Within r2SCAN molecular dynamics, the recoil ejection of HfBr2 from the surface of monoclinic HfO2 (-111) slab, initially bare and then modified by exchanging O for 2 Br (5.3 per nm²) (12.2 eV recoil of HfBr2 as a whole along the outward surface normal, 3 Hf-Br and 1 Hf-O bonds to the surface, Hf 2.07 Å below the highest atom, 1.31 nm² cell, 0 K, single trajectory, departing fragment = kicked atoms plus any ligands still attached, minus any atoms that broke away) (remark: may be off, as the trajectory didn't conserve energy well) is found to have a greatest force pulling the departing fragment back of 6.87 eV/Å and a rise of the departing fragment at the greatest force of 1.05 Å.
Within r2SCAN molecular dynamics, the recoil ejection of SiCl3 from the surface of chlorine-modified silicon (100) (starting surface: clean, p(2×2) asymmetric dimers, amount added: 13.5 atoms/nm²) (kick along the outward normal to the group SiCl3 as a whole, which has 1 Si-Si bond to the surface and whose Si lies 1.88 Å below the highest atom, 1.18 nm² cell at 0 K, one trajectory after a recoil of 3.445 eV, the departing fragment being the kicked atoms with any ligands that hung on them, less any that have broken away) (remark: may be off, as the trajectory didn't conserve energy well) is found to have a greatest force pulling the departing fragment back of 1.82 eV/Å and a rise of the departing fragment at the greatest force of 2.04 Å.